Q: What does HSE06 give for a C dangling bond (backed by three Si, a C adatom on the hollow site) near the interface of SiO2 on the polar faces of 4H-SiC (model 3) (0.5 Å into the amorphous SiO2 from interface 1, the Si face, (0001), of 4H-SiC against SiO2, total charge 0, reaction: C• + H2 → C-H + H) (remark: one path at one site in one model; the reactants have a lower arrangement; this method missed its lab check)?
A: The initial-state energy relative to the isolated neutral dangling bond and gas-phase H₂ is 0.41 eV.

Q: What does HSE06 give for an N dangling bond (backed by two Si) near the interface of Si3N4 on the polar faces of GaN (3.3 Å into the amorphous Si3N4 from interface 1, the Ga face, (0001), of GaN against Si3N4, total charge 0, reaction: N• + H2 → N-H + H) (remark: one path at one site in one model; not checked against measurements)?
A: The initial-state energy relative to the isolated neutral dangling bond and gas-phase H₂ is 0.51 eV, the energy of the transition state with respect to the neutral dangling bond plus free H₂ is 0.74 eV, the energy of the final state with respect to the neutral dangling bond plus free H₂ is -0.06 eV and the reaction energy at infinite separation of reactants and products is -0.25 eV.

Task: estimate the LC-ωPBE result for a Si dangling bond back-bonded to three O atoms near the Si(111)/SiO₂ interface, model 2 (1.2 Å into the amorphous SiO2 from interface 1, total charge 0, reaction: Si• + H2 → Si-H + H) (remark: one path at one site in one model; the same calculation in HSE06 missed its lab check).
Answer: initial-state energy relative to the isolated neutral dangling bond and gas-phase H₂ 0.07 eV, energy of the transition state with respect to the neutral dangling bond plus free H₂ 0.55 eV, energy of the final state with respect to the neutral dangling bond plus free H₂ 0.28 eV and reaction energy at infinite separation of reactants and products 0.26 eV

Q: What does r2SCAN give for a Si dangling bond (backed by three Si, a centre of the Pb family) near the interface of HfO2/SiO2 on Si(110) (0.6 Å into the Si from interface 4, the lower (110) face of Si against SiO2, total charge 0, reaction: Si• + H2 → Si-H + H) (remark: one path at one site in one model; the released atom ends up bonded, not free; the same calculation in HSE06 missed its lab check)?
A: The initial-state energy relative to the isolated neutral dangling bond and gas-phase H₂ is 0.02 eV, the energy of the transition state with respect to the neutral dangling bond plus free H₂ is 0.90 eV and the energy of the final state with respect to the neutral dangling bond plus free H₂ is 0.07 eV.

Q: What does RPBE give for C dangling bond back-bonded to three C atoms near the SiO₂/diamond(111) interface (0.7 Å into the diamond from interface 2, total charge 0, reaction: C• + H2 → C-H + H) (remark: one path at one site in one model; not checked against measurements)?
A: The initial-state energy relative to the isolated neutral dangling bond and gas-phase H₂ is 0.47 eV, the energy of the transition state with respect to the neutral dangling bond plus free H₂ is 0.93 eV, the energy of the final state with respect to the neutral dangling bond plus free H₂ is 0.57 eV and the reaction energy at infinite separation of reactants and products is 0.29 eV.